Computed values

Calculations on vacancy-assisted Rh migration in AlCTa₂ [P6₃/mmc] (on the Al sublattice, in a pair with one Al vacancy) with RPBE on r2SCAN geometries (remark: not checked against measurements; activation energies built on it missed their lab check) yield a migration barrier within the (001) plane of 0.72 eV and an energy of the highest solute–vacancy exchange transition state above the lowest-energy solute–vacancy pair of 0.72 eV.
With RPBE on r2SCAN geometries, we obtain for vacancy-assisted Ge migration in dinickel silicide [Pnma] (Ni-site species + V_Ni pair, cell setting with b < a < c) (remark: not checked against measurements; activation energies built on it missed their lab check) an E_m along [010] of 1.02 eV, an E_m (3D), upper bound of 1.16 eV and an energy of the highest solute–vacancy exchange transition state above the lowest-energy solute–vacancy pair of 0.93 eV.
With GGA-PBEsol, we obtain for diffusion of the pair of substitutional Zn and a vacancy on Al sites along the Σ3 (112)[1-10] symmetric tilt grain boundary in L12 Al3Sc (remark: not checked against measurements) an E_m along [11̄0] of 0.97 eV, an E_m along [111̄] of 0.99 eV, an excess migration barrier over bulk for the easiest direction of -0.06 eV and a migration barrier in the easiest direction minus the bulk's, plus the segregation energy of -0.31 eV.
Calculations on diffusion of the pair of substitutional Cl and a vacancy on Ti sites in bulk C54 TiSi2 with GGA-PBEsol (remark: not checked against measurements; the defect's lowest form includes an antisite, and might come apart; a path might leave an antisite behind) yield a diffusion barrier of 3.90 eV.
With PBEsol on r2SCAN geometries, we obtain for Agᵢ diffusion in zirconium diboride [P6/mmm] (remark: not checked against measurements; a lower path may be missing) a migration barrier within the (001) plane of 3.74 eV, an E_m (3D), upper bound of 4.00 eV and an E_m for the direct interstitial mechanism, solute never residing on a host site of 0.12 eV.
Calculations on diffusion of the interstitial O along the Σ5 (310)[001] symmetric tilt grain boundary in θ-CuAl2 with r²SCAN (remark: not checked against measurements) yield an E_m along [001] of 0.99 eV, an E_m along [13̄0] of 2.33 eV, an excess migration barrier over bulk for the easiest direction of -0.37 eV and a migration barrier in the easiest direction minus the bulk's, plus the segregation energy of -0.55 eV.
With GGA-PBEsol, we obtain for diffusion of the pair of substitutional Zr and a vacancy on Al sites along the Σ5 (310)[001] symmetric tilt grain boundary in CsCl-type IrAl (remark: not checked against measurements; a path might leave an antisite behind) an E_m along [13̄0] of 5.78 eV, an excess migration barrier over bulk for the easiest direction of 0.02 eV and a migration barrier in the easiest direction minus the bulk's, plus the segregation energy of -2.08 eV.
With GGA-PBEsol, we obtain for diffusion of the Ta vacancy along the Σ13 (31-40) twin boundary in WC-type TaN (remark: not checked against measurements) an E_m along [0001] of 1.11 eV, an E_m along [57̄20] of 3.93 eV, an excess migration barrier over bulk for the easiest direction of -0.77 eV and a migration barrier in the easiest direction minus the bulk's, plus the segregation energy of -1.68 eV.
With GGA-PBEsol, we obtain for diffusion of the interstitial O in bulk fluorite CoSi2 (remark: not checked against measurements) a diffusion barrier of 0.89 eV.
Calculations on Cd migration by the interstitial mechanism in Pd2Si [P-62m] with PBEsol on r2SCAN geometries (remark: not checked against measurements; the whole cell distorts, so it may depend on the cell's size; a lower path may be missing) yield a migration barrier within the (001) plane of 4.07 eV, an E_m (3D), upper bound of 4.26 eV and a transition-state solution energy of Cd, highest saddle, vs. elemental bulk Cd of 4.94 eV.
Calculations on vacancy-assisted Pt migration in niobium nitride [P6̄m2] (on the N sublattice, in a pair with one N vacancy) with RPBE on r2SCAN geometries (remark: not checked against measurements; activation energies built on it missed their lab check) yield a migration barrier within the (001) plane of 3.34 eV, an E_m (3D), upper bound of 3.76 eV and an energy of the highest solute–vacancy exchange transition state above the lowest-energy solute–vacancy pair of 1.12 eV.
Calculations on vacancy-assisted Fe migration in AlN₂Ti [I4₁/amd] (ordered-alloy cell, substitutional defect at N as a complex with a N monovacancy) with optB86b-vdW on r2SCAN geometries (remark: not checked against measurements; a lower path may be missing; activation energies built on it missed their lab check) yield an E_m (3D) of 3.26 eV and an energy of the highest solute–vacancy exchange transition state above the lowest-energy solute–vacancy pair of 3.26 eV.
Calculations on vacancy-assisted W migration in niobium diboride [P6/mmm] (on the Nb sublattice, in a pair with one Nb vacancy) with PBEsol on r2SCAN geometries (remark: not checked against measurements; activation energies built on it missed their lab check) yield a migration barrier within the (001) plane of 6.03 eV, an E_m (3D), upper bound of 8.67 eV and an energy of the highest solute–vacancy exchange transition state above the lowest-energy solute–vacancy pair of 5.78 eV.
Calculations on diffusion of the pair of substitutional S and a vacancy on Ni sites along the Σ5 (310)[001] symmetric tilt grain boundary in fluorite NiSi2 with GGA-PBEsol (remark: not checked against measurements; a path might leave an antisite behind; a lower path may exist) yield an E_m along [001] of 2.63 eV and an E_m along [13̄0] of 2.69 eV.
Calculations on diffusion of the interstitial N along the (103)[010] symmetric tilt grain boundary in C11b WSi2 with r²SCAN (remark: not checked against measurements) yield an E_m along [010] of 0.79 eV, an E_m along [3̄01] of 2.19 eV, an excess migration barrier over bulk for the easiest direction of -0.10 eV and a migration barrier in the easiest direction minus the bulk's, plus the segregation energy of -1.53 eV.
With PBEsol on r2SCAN geometries, we obtain for vacancy-assisted Ge migration in niobium trialuminide [I4/mmm] (on the Al sublattice, in a pair with one Al vacancy) (remark: not checked against measurements; activation energies built on it missed their lab check) a migration barrier within the (001) plane of 1.04 eV, an E_m (3D), upper bound of 1.39 eV and an energy of the highest solute–vacancy exchange transition state above the lowest-energy solute–vacancy pair of 0.87 eV.
Calculations on vacancy-assisted Re migration in AlSc [Pm3̄m] (initial configuration Re on Sc site plus V(Sc), ground-state pair has Re shifted to the Al site) with PBEsol on r2SCAN geometries (remark: not checked against measurements; activation energies built on it missed their lab check) yield an E_m (3D) of 2.15 eV and an energy of the highest solute–vacancy exchange transition state above the lowest-energy solute–vacancy pair of 2.15 eV.
Calculations on vacancy-assisted Y migration in rhenium [P6₃/mmc] (on the Re sublattice, in a pair with one Re vacancy) with optB86b-vdW on r2SCAN geometries (remark: not checked against measurements) yield an E_m along [001] of 2.03 eV, an E_m (3D), upper bound of 2.06 eV and an energy of the highest solute–vacancy exchange transition state above the lowest-energy solute–vacancy pair of 2.03 eV.
With r²SCAN, we obtain for vacancy-assisted vanadium migration in osmium [P6₃/mmc] (on the Os sublattice, in a pair with one Os vacancy) (remark: not checked against measurements) a migration barrier within the (001) plane of 3.09 eV, an E_m (3D), upper bound of 3.15 eV, an energy of the highest solute–vacancy exchange transition state above the lowest-energy solute–vacancy pair of 1.59 eV and a vacancy–solute binding energy, positive for attraction of -0.03 eV.
With PBEsol on r2SCAN geometries, we obtain for Mn migration by the vacancy mechanism in IrO2 [P42/mnm] (on Ir's site, paired with a vacancy of Ir) (remark: not checked against measurements; a saddle isn't fully relaxed; a lower path may be missing; activation energies built on it missed their lab check) an E_m (3D) of 4.31 eV and an energy of the highest solute–vacancy exchange transition state above the lowest-energy solute–vacancy pair of 2.93 eV.
Calculations on Osᵢ diffusion in ruthenium monosilicide [Pm3̄m] with optB86b-vdW on r2SCAN geometries (remark: not checked against measurements) yield an E_m (3D) of 0.81 eV, a transition-state solution energy of Os, highest saddle, vs. elemental bulk Os of 8.25 eV, a relative energy of the true interstitial configuration, referenced to the most stable configuration with the atom on a host site of 0.23 eV and an E_m for the direct interstitial mechanism, solute never residing on a host site of 0.58 eV.
Calculations on the Ni–vacancy pair moving on the Pt sublattice in face-centered cubic platinum (path: the lowest for long-range travel) with RPBE yield an activation energy for migration of 1.08 eV.
Calculations on vacancy-assisted La migration in Al₃Ni₂ [P3̄m1] (on the Ni sublattice, in a pair with one Ni vacancy) with r²SCAN (remark: not checked against measurements; an upper bound; activation energies built on it missed their lab check) yield a migration barrier within the (001) plane of 3.28 eV and an E_m (3D), upper bound of 3.82 eV.
Calculations on interstitial F diffusion along the (011) twin boundary in MnP-type NiSi with RPBE (remark: not checked against measurements; some host atoms leave their sites in the lowest form) yield an E_m along [100] of 0.79 eV and an E_m along [011̄] of 0.62 eV.